Calculated properties

At the rVV10 level, HfTiSe2Te2 in Cm, no. 8 shows an enthalpy of formation of -0.93 eV/atom. According to GGA-PBEsol, Rb2Bi2O5 (rubidium bismuth oxide) in P1, no. 1 (remark: doubtful: a reported test of magnetic order or of stability may not show what is said of it) has an enthalpy of formation of -1.29 eV/atom. According to HSE, Ag6SnSb (silver tin antimonide) in P-6m2, no. 187 (remark: doubtful: it includes the strain energy of another functional's geometry) has an enthalpy of formation of -0.01 eV/atom. At the r²SCAN level, RbMnCl3 in P4/mbm (remark: not the ground state) shows an enthalpy of formation of -1.90 eV/atom. In experiments on RbMnCl3 (hexagonal, hexagonal BaTiO3 type, P63/mmc), the formation enthalpy is -224.7 kcal/mol (298 K, solution calorimetry). At the BEEF-vdW level, Zr6MoAg in C2/m (remark: doubtful: it includes the strain energy of another functional's geometry) shows an enthalpy of formation of 0.00 eV/atom. At the r2SCAN-L level, MgCdZn3Te5 (magnesium cadmium zinc telluride) in Cm, no. 8 (remark: doubtful: it includes the strain energy of another functional's geometry) shows an enthalpy of formation of -0.62 eV/atom. According to SevenNet-0 (machine-learned potential), Fe2NiZnN (iron nickel zinc nitride) in P4/mmm, no. 123 has an enthalpy of formation of -0.13 eV/atom. According to r2SCAN+rVV10, intermetallic Ti7Ni3 in P63mc, no. 186 has an enthalpy of formation of -0.20 eV/atom. At the r²SCAN level, Pb4SnSe2Te3 in I4mm shows an enthalpy of formation of -0.50 eV/atom. At the r²SCAN level, Bi4SO3Te2 in C222 shows an enthalpy of formation of -0.68 eV/atom. According to HSE, Hf3ZrPd4Ge4 (hafnium zirconium palladium germanide) in Cm, no. 8 (remark: doubtful: it includes the strain energy of another functional's geometry) has an enthalpy of formation of -0.92 eV/atom. According to BLYP, CdHg5S2Se4 in P1, no. 1 (remark: doubtful: it includes the strain energy of another functional's geometry) has an enthalpy of formation of -0.32 eV/atom.